DFT results

A sheet of triclinic PdSe$_6$I$_2$ [P$\bar{1}$] (3 monolayers) was studied in r2SCAN+D3(BJ), where its E$_{vac}$ − E$_{VBM}$ equals 5.67 eV.